Calculated properties

GaAs(110) (clean surface), surface Ga atom (bonded to 3 As, and to S of the adsorbate; 0.2 Å below the adsorbate-free surface's top heavy atom) beside the adsorbed product of the step H2S → SH* + H* (H2S dissociates at a bond to H), θ = 0.74 nm⁻²; r2SCAN ΔSCF on r2SCAN+rVV10 geometries (remark: its lab check passed, but had no case like this; its calibration, in a metal, may not carry over; the product may have lower forms); binding energy Eb of the gallium 2p3/2 level with respect to the vacuum level of the surface without adsorbates (calibrated to one measured line) 1121.75 eV